DFT results

Task: estimate the r2SCAN result for InCu3La4 in No. 25.
Answer: EFG Vzz (In) 5.29 ×10²¹ V/m², indium electric field gradient (EFG) asymmetry parameter 0.52, In quadrupolar coupling magnitude 98.8 MHz and In NQR frequency ν_NQR (highest line) 16.1 MHz